First-principles data

| Crystal | Symmetry | System | Functional | Remark | Result |
|---|---|---|---|---|---|
| second TS on the Si-N cleavage pathway for the reaction between NH2O⁻ and the silicon nitride model cluster Si(NH2)2F-NHSiH3 (solvent: water) | - | 3 further explicit waters, etchant at 1 mol/L, associative path; at this point: H transfer | ωB97M-V/SMD//B3LYP-D4 | - | Si-N Wiberg bond order (bond to the leaving group) 0.74; intrinsic atomic orbital charge on the central Si 1.79 e; intrinsic atomic orbital charge on the leaving N -1.18 e |
| O/Al(110) with 4.4 O atoms nm⁻² adsorbed on the originally clean surface | - | removal of one surface atom as AlO(g), cell area 0.90 nm² | RPBE//r²SCAN+rVV10 | not checked against measurements; a rebuilt layer, which a real surface needn't reach; an upper bound | removal energy (at the easiest site found, with any ligands taken from the surface) 5.15 eV |
| Ru(0001) with 4.0 F/nm² on the terrace | - | etch step *RuO + *F → RuOF(g) (the Ru is an adatom, and takes F from the terrace), cell area 1.01 nm² | rev-vdW-DF2//r²SCAN+rVV10 | not checked against measurements; its electronic state is in doubt; the open-shell product is less sure | reaction energy (to the separated products) 4.53 eV |
| In-Ga-Zn oxide (amorphous, 1:1:2 metal atomic ratio) | - | O atom (of a hydroxyl; neighbours Zn at 2.03 Å (which has 4 O), Zn at 2.07 Å (4 O), In at 2.27 Å (6 O); H at 0.988 Å; 0.99 Å from the defect) at interstitial H (charge +1; as a hydroxyl; nearest metals Zn at 2.2 Å, Zn at 2.5 Å, Zn at 2.5 Å, In at 2.7 Å and Zn at 3.1 Å), broadened by 1 eV, energy scale aligned to the experimental peak of ZnO | LAK with a full core hole on r²SCAN geometries | such values missed their lab check; a learned potential made the glass | onset of the O K-edge absorption (where the cross-section reaches 0.25 Mb) 534.02 eV; centroid of the O K-edge absorption (over 528 to 548 eV) 539.08 eV; peak energy of the O K-edge absorption (the only peak) 536.1 eV |
| alpha-quartz silica | - | H–C complex (H_i–C_O), total magnetic moment 0 μB for q = +1 and 1 μB for q = 0 | DD-r²SCAN | such values missed their lab check | relaxation energy (charge +1, from the geometry of charge 0) 1.18 eV; Huang Rhys factor (charge +1, from the geometry of charge 0) 21; effective phonon energy (charge +1, along the +1/0 configuration coordinate) 46 meV; relaxation energy (charge 0, from the geometry of charge +1) 1.23 eV; Huang Rhys factor (charge 0, from the geometry of charge +1) 21; effective phonon energy (charge 0, along the +1/0 configuration coordinate) 50 meV |
| the gas-phase dissociative electron attachment e⁻ + Nb(NtBu)Cl2 → NbCl2 + NtBu⁻ | - | - | PBE0-D3(BJ)//ωB97X-D3(BJ) | not checked against measurements | thermochemical threshold energy at 0 K 5.01 eV |
| Co(CO)(NO)* dissociation to Co(NO)* + CO* on Si-precovered CoSi(100) (Co/Si termination, 15.4 Si adatoms nm⁻²) | - | A = 1.17 nm² | harmonic transition-state theory on RPBE//rev-vdW-DF2 | the surface itself rearranges; the layer rearranges into a higher form than its reference, and a lower one may exist | log10 of the forward rate constant in s⁻¹ (200 °C) 7.6; log10 of the forward rate constant in s⁻¹ (300 °C) 9.0; log10 of the forward rate constant in s⁻¹ (400 °C) 10.0 |
| hexagonal ZrBe5 | P6/mmm, no. 191 | crystal structure from r2SCAN | PBEsol + Boltzmann transport with a constant mean free path | the same calculation in r2SCAN missed its lab check | apparent carrier density from the size of the mean Hall coefficient at 295 K 0.792 ×10²² cm⁻³; Hall mobility at 295 K per nm of mean free path 3.96 cm²/(V s) |
| hydroxylated anatase TiO2(001), with 4.7 terminal OH per nm² | - | reaction O-TiCl3* + H2O → O-TiCl2(OH)* + HCl (co-reactant's ligand exchange; following O-H* + TiCl4 → O-TiCl3* + HCl; the grafted Ti is bonded to one O and one OH of the surface), 1.28 nm² cell | transition-state theory on ωB97M-V//r²SCAN+rVV10 | r2SCAN+rVV10 missed its lab check on barriers; a higher saddle may lie on the way; the barrier may be largely the molecule's release from another site | log10 of the rate of crossing the barrier in s⁻¹ (from the gas at 1 Torr, per free site, 200 °C) 1.4; log10 of the rate of crossing the barrier in s⁻¹ (from the gas at 1 Torr, per free site, 300 °C) 1.5; log10 of the rate of crossing the barrier in s⁻¹ (from the gas at 1 Torr, per free site, 400 °C) 1.6; log10 of the rate constant of crossing the barrier in s⁻¹ (from the adsorbed state, 100 °C) -0.5; log10 of the rate constant of crossing the barrier in s⁻¹ (from the adsorbed state, 200 °C) 2.2; log10 of the rate constant of crossing the barrier in s⁻¹ (from the adsorbed state, 300 °C) 3.9 |
| gaseous CrI | - | name: chromium monoiodide | B2GP-PLYP-D3(BJ)//ωB97X-D3(BJ) | not checked against measurements; probably a little low, as the bonds to iodine come out too short | vertical electron affinity 1.14 eV |
| cubic W (tungsten) | Im-3m, no. 229 | one-dimensional strain normal to (111), laterally clamped | RPBE | - | true tensile stress (at 18% tensile strain) 42.2 GPa; true tensile stress (at 21% tensile strain) 44.6 GPa; true tensile stress (at 24% tensile strain) 46.4 GPa; true tensile stress (at 27% tensile strain) 47.6 GPa; true tensile stress (at 30% tensile strain) 48.2 GPa; true tensile stress (at 33% tensile strain) 48.1 GPa |
| monoclinic YAl3N4 | Cm, no. 8 | Ga-for-Y substitution (Ga_Y), chemically ordered alloy, elemental reservoirs (Δμ_i = 0 for all species) | HSE | a hybrid suits this metal reservoir poorly; not checked against measurements | formation energy with Fermi level in mid gap 0.53 eV; most stable charge with Fermi level in mid gap 0.00 e; formation energy with Fermi level at valence band top (charge +2) 0.10 eV; formation energy with Fermi level at valence band top (charge +1) 0.23 eV; formation energy with Fermi level at valence band top (charge 0) 0.53 eV |